First-principles data

PBEsol+SOC predicts that Ru2WZn [P4/mmm, #123] has a D(E) averaged from about 0.2 eV below to about 0.2 eV above E_F of 0.535 states/eV per atom. DFT (r2SCAN) gives HgS [Pm-3m, #221] a D(E) averaged from about 0.2 eV below to about 0.2 eV above E_F of 0.967 states/eV per atom and a ⟨v_F⟩ of 4.070 10⁵ m/s. LDA (VWN) predicts that MoN2W [R-3m, #166] has a D(E) averaged from about 0.2 eV below to about 0.2 eV above E_F of 0.750 states/eV per atom and a ⟨v_F⟩ of 4.979 10⁵ m/s. DFT (LDA) gives NiSn5U [P4/mmm, #123] a D(E) averaged from about 0.2 eV below to about 0.2 eV above E_F of 1.421 states/eV per atom, a spin polarization near the Fermi level of 53.62 % and a maximum local spin moment of 1.849 μ_B. DFT (LDA) gives W3Nb [Cmcm] (remark: doubtful) a D(E) averaged from about 0.2 eV below to about 0.2 eV above E_F of 0.366 states/eV per atom. DFT-PBEsol gives N3Zr4 [R-3m, #166] a D(E) averaged from about 0.2 eV below to about 0.2 eV above E_F of 0.581 states/eV per atom. GAM predicts that Sc2V2SiGe [I4mm] has a D(E) averaged from about 0.2 eV below to about 0.2 eV above E_F of 1.029 states/eV per atom. rev-vdW-DF2 predicts that Zr2TiSe3Te3 [P3m1] (at 1.5 GPa) has a D(E) averaged from about 0.2 eV below to about 0.2 eV above E_F of 0.334 states/eV per atom.